First-principles data

r²SCAN+rVV10 gives CuIn3Se5 (P21) a mass density of 5.55 g cm⁻³, a decomposition energy ΔEd (compound minus competing phases) of 28 meV atom⁻¹ and a cohesive energy of the solid of 3.43 eV per atom.

DFT-r2SCAN predicts that LiGaGeSiN4 (Pc) has a volume of 10.5 A^3/atom.

r²SCAN+rVV10 predicts that Rh3Pt3Sn2Bi4 (C2/m) has a formation energy of -0.34 eV per atom.

DFT-r2SCAN predicts that TaSiAs (Pnma) has a compression modulus of 165 GPa.

DFT-r2SCAN gives Li2Ta7C6N2 (P-3m1) a mean specific surface energy of the Wulff polyhedron of 0.76 J m⁻², a fractional area of the dominant set of symmetry-equivalent faces on the Wulff polyhedron of 65 %, a Wulff shape flatness of 4.75, an equilibrium crystal shape (ECS) elongation of 1, a degree of sphericity of the equilibrium crystal habit of 0.59 and a formation energy of a 5 nm nanoparticle of -0.687 eV per atom.

r²SCAN+U predicts that CsFeTi2O6 (Immm) has a formation energy of -2.73 eV per atom.

r²SCAN+rVV10 gives Sr4Sb6O19 (I23) a formation energy of -2.21 eV per atom.

r²SCAN+U gives monoclinic titanium monoxide a maximum local moment m_max of 0.74 μB and a Js of 0.00 T.

r²SCAN+rVV10 gives the (010) surface of K4O(SO4) (Cmc21) an ionization energy (IE) calculated with a semilocal XC functional of 1.99 eV and a semilocal EA of 0.03 eV.

DFT-HSE06 predicts that ZnS2 (Pa-3) has a calculated VBM–CBM gap of 2.51 eV. When ZnS2 (Pa-3) is measured, the band gap is 2.7 eV.

revTPSS gives MoTc2Si (Fm-3m) a mass density of 9.63 g cm⁻³ and a density of states at the Fermi energy of 0.50 per eV per atom.

DFT-r2SCAN gives CaPa2CO4 (R-3m) a net magnetic moment μ of 0.00 μB per atom.

r²SCAN+rVV10 predicts that Mg6Ga2As2Se5 (R-3m) has a compression modulus of 68 GPa.

DFT-r2SCAN gives CeRhAuSi (Cmcm) a volume of 19.8 A^3/atom.

the study of a defect (r²SCAN, against HSE06's band edges) gives C at the N position (C_{N}) in Li2NbPN4 (Pc) a mid-gap defect formation energy in the most favourable chemical-potential limit of 3.71 eV.

r²SCAN+rVV10 gives pyroxene-type BiGaO3 a mass density of 7.90 g cm⁻³, a decomposition energy ΔEd (compound minus competing phases) of 16 meV atom⁻¹ and a cohesive energy of the solid of 4.53 eV per atom.